Computed values

* orthorhombic Sc$_2$NiZn (space group Cmmm): DFT (PBEsol) DOS within ~0.4 eV of E$_F$ 0.705 states/eV per atom
* trigonal TiTaC$_2$ (space group P-3m1): DFT (r2SCAN) DOS within ~0.4 eV of E$_F$ 0.250 states/eV per atom
* alpha′-Ag3In (space group Pm-3m): SCAN DOS within ~0.4 eV of E$_F$ 0.299 states/eV per atom
* hexagonal TaNb$_5$N$_6$ (space group P-62m): DFT (r2SCAN) DOS within ~0.4 eV of E$_F$ 0.190 states/eV per atom
* tetragonal Lu$_{10}$CuAu (space group I4/mmm), ε = +2.4% along [001], all other strain components zero: hybrid DFT (HSE06) DOS within ~0.4 eV of E$_F$ 0.987 states/eV per atom, strain-induced change in total energy 3.721 meV atom⁻¹, uniaxial stress σ (positive in tension) 1.587 GPa
* triclinic ZrWSn$_2$Se$_4$S$_4$ (space group P-1): BEEF-vdW DOS within ~0.4 eV of E$_F$ 0.449 states/eV per atom
* tetragonal Zr$_8$Pt$_2$AgAu (space group I4/mmm), biaxially strained by -2.4% in the (100) plane: DFT (PBEsol) DOS within ~0.4 eV of E$_F$ 0.666 states/eV per atom, strain-induced change in total energy 13.18 meV atom⁻¹, average in-plane normal stress (+ tensile, − compressive) -4.546 GPa
* orthorhombic ScRhNiIn (space group Imm2): SG4 DOS within ~0.4 eV of E$_F$ 0.646 states/eV per atom
* monoclinic La$_4$Ni$_3$PtZn$_2$ (space group Cm): DFT (r2SCAN) DOS within ~0.4 eV of E$_F$ 0.738 states/eV per atom, Hill-averaged shear modulus G$_H$ 21.26 GPa, Young's modulus (Voigt–Reuss–Hill average) 58.58 GPa, maximum zone-centre vibrational frequency of the computational cell 180.8 1/cm, ΔE$_{mix}$ vs. Immm La$_2$Ni$_2$Zn and Immm La$_2$Pt$_2$Zn -2.320 meV atom⁻¹, ν (Hill average) 0.378
* tetragonal V$_2$RhPt (space group P4/mmm): HISS DOS within ~0.4 eV of E$_F$ 0.579 states/eV per atom
* rhombohedral CuCdZn$_5$Se$_7$ (space group R3m): hybrid DFT (HSE06) DOS within ~0.4 eV of E$_F$ 0.182 states/eV per atom
* face-centered cubic elemental silver: DFT (r2SCAN) DOS within ~0.4 eV of E$_F$ 0.256 states/eV per atom, direction-averaged Drude plasma frequency 9.340 eV, bulk resistivity × MFP, directional mean 8.500 10⁻¹⁶ Ω m²; vs measured: plasma energy 9.2 eV (optical constants)
* monoclinic SrCu$_2$Al (space group C2/m): HISS+SOC (remark: doubtful: the k-mesh, or the interpolation on it, may be too coarse) DOS within ~0.4 eV of E$_F$ 0.420 states/eV per atom
* triclinic BaSr$_3$N$_4$Cl$_2$ (space group P1): DFT (r2SCAN) DOS within ~0.4 eV of E$_F$ 0.388 states/eV per atom, maximum zone-centre vibrational frequency of the computational cell 1270 1/cm, ΔE$_{mix}$ vs. C2/c Sr$_2$N$_2$Cl and C2/c Ba$_2$N$_2$Cl 8.203 meV atom⁻¹
* paramontroseite vanadium dioxide, (010) biaxial strain, ε$_∥$ = +2.4%, ε$_⊥$ = 0: r2SCAN+rVV10 DOS within ~0.4 eV of E$_F$ 0.417 states/eV per atom, spin polarization P close to the Fermi level 99.95 %, largest single-site spin moment (m$_{max}$) 0.928 Bohr magnetons, strain-induced change in total energy 6.863 meV atom⁻¹, average in-plane normal stress (+ tensile, − compressive) 4.264 GPa
* tetragonal NbV$_5$Ir$_2$ (space group P-4m2): hybrid DFT (HSE06) DOS within ~0.4 eV of E$_F$ 0.445 states/eV per atom, Hill-averaged shear modulus G$_H$ 139.9 GPa, Young's modulus (Voigt–Reuss–Hill average) 356.8 GPa, maximum zone-centre vibrational frequency of the computational cell 376.3 1/cm, ΔE$_{mix}$ vs. Pm-3n Nb$_3$Ir and Pm-3n V$_3$Ir 42.01 meV atom⁻¹, ν (Hill average) 0.275
* orthorhombic Ta$_2$Nb$_2$Mo$_3$Pt (space group Pmmm): HSEsol DOS within ~0.4 eV of E$_F$ 0.463 states/eV per atom, Hill-averaged shear modulus G$_H$ 107.4 GPa, Young's modulus (Voigt–Reuss–Hill average) 283.2 GPa, maximum zone-centre vibrational frequency of the computational cell 264.2 1/cm, ν (Hill average) 0.318, polycrystalline longitudinal sound velocity 5.516 km/s
* hexagonal ZrCuSi (space group P-6m2): SCAN DOS within ~0.4 eV of E$_F$ 0.491 states/eV per atom
* orthorhombic SrLuCo$_4$Ge$_4$ (space group Cmmm): AM05 DOS within ~0.4 eV of E$_F$ 0.687 states/eV per atom, ΔE$_{mix}$ vs. I4/mmm LuCo$_2$Ge$_2$ and I4/mmm SrCo$_2$Ge$_2$ 25.78 meV atom⁻¹
* YTiN2 (space group C2/m): HISS DOS within ~0.4 eV of E$_F$ 0.244 states/eV per atom
* orthorhombic YRh$_2$B$_2$C (space group Fmmm): WC DOS within ~0.4 eV of E$_F$ 0.375 states/eV per atom
* tetragonal Ru$_2$ZrGe (space group P4/mmm): r2SCAN+D3(BJ) DOS within ~0.4 eV of E$_F$ 0.206 states/eV per atom
* orthorhombic Li$_5$AgCu$_4$ (space group Cmmm): DFT (r2SCAN) DOS within ~0.4 eV of E$_F$ 0.301 states/eV per atom, maximum zone-centre vibrational frequency of the computational cell 446.4 1/cm
* tetragonal HfZrC$_2$ (space group P4/mmm): DFT (PBEsol) DOS within ~0.4 eV of E$_F$ 0.152 states/eV per atom, Hill-averaged shear modulus G$_H$ 181.2 GPa, Young's modulus (Voigt–Reuss–Hill average) 436.3 GPa, maximum zone-centre vibrational frequency of the computational cell 565.8 1/cm, ΔE$_{mix}$ vs. Fm-3m ZrC and Fm-3m HfC 4.549 meV atom⁻¹, ν (Hill average) 0.204